DFT results

With RPBE, we obtain for hcp Hf (10-15)[1-210] symmetric tilt grain boundary (remark: the same calculation in r2SCAN missed its lab check; may depend on the cell's size) a grain boundary energy per unit area of 0.917 J m-2.
With RPBE, we obtain for the asymmetric 28° grain boundary (-5 5 -6)/(-1 1 -4) in θ-CuAl2 (remark: not checked against measurements; sensitive to the k-points) a grain boundary energy per unit area of 0.3 J m-2.
Calculations on the Σ25 (710)[001] symmetric tilt grain boundary in rock-salt TiN with DFT-PBEsol (remark: not checked against measurements) yield a grain boundary energy per unit area of 2.111 J m-2.
With DFT (r2SCAN), we obtain for the Σ87 (11 -7 2)[11-2] symmetric tilt grain boundary in bcc W (remark: this method missed its lab check) a grain boundary energy per unit area of 2.888 J m-2 and an interfacial excess volume per unit area of 0.36 Å.